rutile SnO2(110), initially clean, with 4.7 adsorbed H per nm² (periodic surface cell, 1.29 nm² in area) was studied in r2SCAN+rVV10 (remark: a rebuilt layer, which a real surface needn't reach; electrons probably enter the slab's conduction band, so it's sensitive to the cell and method; sensitive to the slab's thickness), where its shift of the vacuum level from the unmodified surface, relative to the potential deep in the slab equals -2.04 eV.

Within RPBE//r2SCAN+rVV10, the initially bare GaAs(110) surface at HBr coverage of 6.7 nm⁻² (periodic surface cell, 1.35 nm² in area) (remark: a rebuilt layer, which a real surface needn't reach; r2SCAN+rVV10 missed its lab check on level shifts) is found to have a shift of the vacuum level from the unmodified surface, relative to the potential deep in the slab of -0.31 eV.

a fluorinated hexagonal La2O3(0001) model with F, restructured, at a HF coverage of 5.0 per nm² (periodic surface cell, 1.20 nm² in area) was studied in HSE06//r2SCAN+rVV10 (remark: a rebuilt layer, which a real surface needn't reach), where its shift of the vacuum level from the unmodified surface, relative to the potential deep in the slab equals -0.51 eV.

a restructured amorphous SiO2 surface bearing OH groups following uptake of 4.1 HF per nm² (periodic surface cell, 1.45 nm² in area) was studied in rev-vdW-DF2//r2SCAN+rVV10 (remark: a rebuilt layer, which a real surface needn't reach; one patch of a glass that a learned potential made), where its shift of the vacuum level from the unmodified surface, relative to the potential deep in the slab equals 0.35 eV.